First-principles data

According to r2SCAN+rVV10, Pt3Se4 [R-3m] has a density of states within about 0.4 eV of the Fermi level of 0.319 states/eV per atom.
According to mBEEF, ScHfNi [Pnma] has a density of states within about 0.4 eV of the Fermi level of 0.713 states/eV per atom.
At the HISS level, the neutral scandium vacancy (11-fold site) in Sc₂Pd₃Sn₂ [R3m] (28-atom supercell) shows a density of states within about 0.4 eV of the Fermi level of 0.470 states/eV per atom.
According to DFT (PBEsol), Y₄ScS₄ [I4/m] has a density of states within about 0.4 eV of the Fermi level of 0.544 states/eV per atom.
According to r2SCAN+rVV10, Cr₂Al₃ [P4₁32] has a density of states within about 0.4 eV of the Fermi level of 0.714 states/eV per atom.
According to DFT-LDA, Zr₄Zn₂In₅ [P2/m] has a density of states within about 0.4 eV of the Fermi level of 0.483 states/eV per atom.
According to HSE06 hybrid DFT, the neutral germanium vacancy in Ca₃Au₄Ge₂ [C2/m] (36-atom supercell) has a density of states within about 0.4 eV of the Fermi level of 0.359 states/eV per atom.
According to vdW-DF3-opt2, Sc₁₀Sb₃As₃ [P-62m] has a density of states within about 0.4 eV of the Fermi level of 0.820 states/eV per atom.
At the DFT-LDA level, a platinum atom occupying a copper lattice site in Ca₃Cu₂ [P4/mbm] (substitution level 1/12) shows a density of states within about 0.4 eV of the Fermi level of 0.661 states/eV per atom.
According to DFT (PBEsol), a gallium atom occupying an antimony lattice site (site 1 of 2) in MnCoSb [Fm-3m] (substitution level 1/8) has a density of states within about 0.4 eV of the Fermi level of 0.442 states/eV per atom, a spin polarisation near the Fermi level of 23.93 %, a net spin moment of the cell of 28.11 μB and a largest spin moment on one atom of 3.451 μB.
At the DFT (PBEsol) level, a neutral Pd vacancy in PtPd6Cu [Fm-3m] (32-atom cell) shows a density of states within about 0.4 eV of the Fermi level of 1.371 states/eV per atom.
According to DFT (PBEsol), a barium atom occupying a potassium lattice site in KNp₂Se₆ [Immm] (substitution level 1/4) has a density of states within about 0.4 eV of the Fermi level of 1.364 states/eV per atom, a spin polarisation near the Fermi level of 93.52 % and a largest spin moment on one atom of 3.131 μB.
According to BLYP, La6Ni6Au6Sn11Sb [Cmm2] has a density of states within about 0.4 eV of the Fermi level of 0.435 states/eV per atom.
According to r2SCAN+SOC, Ti2Te [I4/mmm] has a density of states within about 0.4 eV of the Fermi level of 0.806 states/eV per atom.
At the r2SCAN meta-GGA level, CoRuPt2Ni3 [Imm2] shows a density of states within about 0.4 eV of the Fermi level of 1.102 states/eV per atom, a spin polarisation near the Fermi level of -40.24 %, a largest spin moment on one atom of 2.150 μB and an energy of mixing from CoPt3Ni3 and CoRu3Ni3 in the Imm2 structure of 13.34 meV/atom.
According to rev-vdW-DF2, the neutral boron interstitial in ScPtZn [Cmcm] (36-atom supercell) has a density of states within about 0.4 eV of the Fermi level of 0.499 states/eV per atom.
At the DFT (PBEsol) level, a neutral zirconium-on-lanthanum antisite in La₆ZrO₁₂ [R-3] (38-atom supercell) shows a density of states within about 0.4 eV of the Fermi level of 0.937 states/eV per atom.
According to r2SCAN meta-GGA, TaRuCo₂ [I4/mmm] has a density of states within about 0.4 eV of the Fermi level of 0.916 states/eV per atom.
According to HSE06 hybrid DFT, Ta₃W₃C₂N₄ [P3m1] has a density of states within about 0.4 eV of the Fermi level of 0.131 states/eV per atom.
According to rVV10, a neutral S interstitial in NiNb2S6 [C2/m] (27-atom cell) has a density of states within about 0.4 eV of the Fermi level of 0.243 states/eV per atom.
At the HSE06 hybrid DFT level, the neutral hydrogen interstitial in V₃C₂ [R-3c] (40-atom supercell) shows a density of states within about 0.4 eV of the Fermi level of 0.416 states/eV per atom.
At the HSE06 hybrid DFT level, the neutral gold vacancy in HfAuAg [I4mm] (27-atom supercell) shows a density of states within about 0.4 eV of the Fermi level of 0.369 states/eV per atom.
At the HISS level, Nb₂Co₁₂P₇ [P-6] shows a density of states within about 0.4 eV of the Fermi level of 0.118 states/eV per atom, a spin polarisation near the Fermi level of 80.42 % and a largest spin moment on one atom of 1.654 μB.
According to r2SCAN meta-GGA, Au3Ag [Pmm2] has a density of states within about 0.4 eV of the Fermi level of 0.256 states/eV per atom.
According to HISS, La2Pt4InSi3 [C222] has a density of states within about 0.4 eV of the Fermi level of 0.383 states/eV per atom.
At the HSEsol level, the neutral sulfur vacancy (site 7 of 7) in TiMo₃S₇Se [Pm] (24-atom supercell) shows a density of states within about 0.4 eV of the Fermi level of 0.229 states/eV per atom.
According to OFR2, Np2Se5 [P42/nmc] has a density of states within about 0.4 eV of the Fermi level of 0.992 states/eV per atom, a spin polarisation near the Fermi level of 84.93 % and a largest spin moment on one atom of 3.326 μB.
According to GAM, VRu₄Ge₃ [I4/mmm] has a density of states within about 0.4 eV of the Fermi level of 0.547 states/eV per atom, a spin polarisation near the Fermi level of 57.13 % and a largest spin moment on one atom of 0.973 μB.
According to HISS, a neutral copper-on-aluminum antisite in CaCu₂Al [P6₃/mmc] (32-atom supercell) has a density of states within about 0.4 eV of the Fermi level of 0.351 states/eV per atom.
According to DFT (PBEsol), a neutral Ge vacancy (4-fold site) in Sr2Cu4AlGe3 [P-4m2] (30-atom cell) has a density of states within about 0.4 eV of the Fermi level of 0.464 states/eV per atom.
At the HSE06 hybrid DFT level, Sn substituting for Ga (site 2 of 3) in Ca2Au3Ga4Al [C222] (1 in 12) shows a density of states within about 0.4 eV of the Fermi level of 0.335 states/eV per atom.
At the DFT (PBEsol) level, Zr3Co2RhCu3Si6 [F222] shows a density of states within about 0.4 eV of the Fermi level of 0.599 states/eV per atom and an energy of mixing from ZrRhCuSi2 and ZrCoCuSi2 in the I-4m2 structure of 2.660 meV/atom.